Formula, Symmetry, Case, Method, Remark, Adsorbate height h_N measured from the film's topmost atom [Å], Minimum distance between adsorbed N and its nearest Al neighbor [Å]
tetragonal Al2 Cu1, #140, "freestanding 1.1 nm thick membrane with (100) surface orientation, made, 11-layer slab, Al-terminated on both sides, outermost Al–Al interlayer spacing 1.09 Å before relaxation, ordered N adlayer on the top surface at 3.5 atoms/nm²", r2SCAN meta-GGA, partly reconstructed from the ideal cut, 0.12, 1.90